Computed values

elementary step SiH4(ad) → SiH3(ad) + H(ad) on acac-modified Mo(110) (ligand density 1.7 nm⁻²), 1.75 nm² cell, acac: acetylacetonate
functional: RPBE//rev-vdW-DF2
remark: the layer rearranges into a higher form than its reference, and a lower one may exist; an adsorbed state may be short-lived; it may split as it lands; the search may have missed a lower arrangement of the layer; no saddle, as the path falls straight to the products; the top lies below the separated reactants or products
energy of the proposed path's top above the adsorbed reactant: -0.04 eV

the reaction SiH2Br* → SiH2* + Br* on Sc/Si-terminated ScSi(010) (axes c < a < b)
functional: r²SCAN+rVV10//rev-vdW-DF2
remark: the same calculation in rev-vdW-DF2 missed its lab check; a bond is so stretched that an adsorbate may be little more than its pieces; no saddle was found on the path
energy of the proposed path's top above the adsorbed reactant: 0.00 eV

reaction Ti(C2H5)CpCl2* → TiCpCl2* + C2H5* on Al-terminated Al3Ti(110)
functional: RPBE//rev-vdW-DF2
remark: a bond is so stretched that an adsorbate may be little more than its pieces; no saddle was found on the path
energy of the proposed path's top above the adsorbed reactant: 0.28 eV

Ta(CH3)3Cl2(ads) → Ta(CH3)3Cl(ads) + Cl(ads) on TaSi2(10-12) (Si termination, Si precoverage 11.8 nm⁻²), slab cell with a surface area of 1.53 nm²
functional: RPBE//rev-vdW-DF2
remark: no saddle, as the path falls straight to the products; the reactant is unbound in this method, so this means little; the top lies below the separated reactants or products
energy of the proposed path's top above the adsorbed reactant: -0.16 eV

the reaction O3* → O2* + O* on Ir(111) precovered with 7.8 CO per nm², 1.03 nm² cell
functional: RPBE//rev-vdW-DF2
remark: the layer rearranges into a higher form than its reference, and a lower one may exist; an adsorbed state may be short-lived; it may split as it lands; no saddle, as the path falls straight to the products
energy of the proposed path's top above the adsorbed reactant: 0.02 eV

reaction CO* → C* + O* on Al-terminated D023-ZrAl3(110)
functional: optB88-vdW//rev-vdW-DF2
remark: the same calculation in rev-vdW-DF2 missed its lab check; no saddle was found on the path
energy of the proposed path's top above the adsorbed reactant: 0.30 eV
energy of the proposed path's top relative to the gas-phase reactant: -0.74 eV

reaction Ru(acac)2(CO)2* → Ru(acac)2(CO)* + CO* on Ru(10-15) precovered with 5.9 NH per nm², 1.69 nm² cell, acac: acetylacetonate
functional: optB88-vdW//rev-vdW-DF2
remark: the same calculation in rev-vdW-DF2 missed its lab check on clean surfaces' barriers; the layer rearranges into a higher form than its reference, and a lower one may exist; the search may have missed a lower arrangement of the layer; the barrier may be far too high, as the top wasn't joined to the reactant; no saddle, as the path falls straight to the products
energy of the proposed path's top above the adsorbed reactant: 0.32 eV
energy of the proposed path's top relative to the gas-phase reactant: -2.06 eV

reaction Al(acac)Cl* → AlCl* + acac* on Al-terminated Ni2Al3(10-11), acac: acetylacetonate
functional: r²SCAN+rVV10//rev-vdW-DF2
remark: the same calculation in rev-vdW-DF2 missed its lab check; no saddle was found on the path
energy of the proposed path's top above the adsorbed reactant: 1.24 eV

the reaction Al(CH3)2Cl* → Al(CH3)2* + Cl* on Al/Ir-terminated IrAl(110) precovered with 7.8 Cl per nm², 1.02 nm² cell
functional: r²SCAN+rVV10//rev-vdW-DF2
remark: the same calculation in rev-vdW-DF2 missed its lab check on clean surfaces' barriers; the surface itself rearranges; the layer rearranges into a higher form than its reference, and a lower one may exist; an adsorbed state may be short-lived; it may split as it lands; no saddle was found on the path; the reactant is unbound in this method, so this means little
energy of the proposed path's top above the adsorbed reactant: 0.81 eV

reaction NiCp(NO)* → Ni(NO)* + (Cp)* on Al-terminated NiAl(100)
functional: rev-vdW-DF2
remark: this method missed its lab check; an adsorbate's ring lies on the surface, and has nearly left its metal; it probably has a faster way to split; no saddle, and the path may rise further
energy of the proposed path's top above the adsorbed reactant: 0.28 eV

breakdown of Ni(CO)3 already adsorbed on nickel (111) into Ni(CO)2* and CO*
functional: rev-vdW-DF2
remark: this method missed its lab check; no saddle was found on the path
energy of the proposed path's top above the adsorbed reactant: 0.00 eV

dissociation of adsorbed Si2H6 into 2 SiH3* on Si-terminated CoSi2(111) precovered with 6.3 CH2CHCH2 nm⁻², slab cell with a surface area of 1.12 nm²
functional: r²SCAN+rVV10//rev-vdW-DF2
remark: the same calculation in rev-vdW-DF2 missed its lab check on clean surfaces' barriers; the surface itself rearranges; the search may have missed a lower arrangement of the layer; no saddle, and the path may rise further
energy of the proposed path's top above the adsorbed reactant: 2.91 eV
energy of the proposed path's top relative to the gas-phase reactant: 2.56 eV

the reaction HBr* → Br* + H* on Si/Ti-terminated C54-TiSi2(131) (axes a < b < c)
functional: optB88-vdW//rev-vdW-DF2
remark: the same calculation in rev-vdW-DF2 missed its lab check; probably too high; no saddle, as the path falls straight to the products; the top lies below the separated reactants or products
energy of the proposed path's top above the adsorbed reactant: -0.08 eV
energy of the proposed path's top relative to the gas-phase reactant: -0.79 eV

elementary step Pt(CH3)* + * → Pt* + CH3* on Pt(111)
functional: RPBE//rev-vdW-DF2
remark: the barrier may be far too high, as the top wasn't joined to the reactant; no saddle, as the path falls straight to the products
energy of the proposed path's top above the adsorbed reactant: 0.86 eV

the reaction Mo(NH3)Cp2* → Mo(NH3)(Cp)* + (Cp)* on Mo/N-terminated β-Mo2N(001)
functional: optB88-vdW//rev-vdW-DF2
remark: the same calculation in rev-vdW-DF2 missed its lab check; an adsorbate's ring lies on the surface, and has nearly left its metal; the barrier may be far too high, as the path may not begin at the reactant's lowest pose; no saddle was found on the path
energy of the proposed path's top above the adsorbed reactant: 0.29 eV

reaction AlH2(Me-amd)* → AlH(Me-amd)* + H* on Al/Sc-terminated Al3Sc(111), Me-amd: N,N'-dimethylacetamidinate
functional: RPBE//rev-vdW-DF2
remark: no saddle, as the path falls straight to the products; the reactant is unbound in this method, so this means little; the top lies below the separated reactants or products
energy of the proposed path's top above the adsorbed reactant: -0.96 eV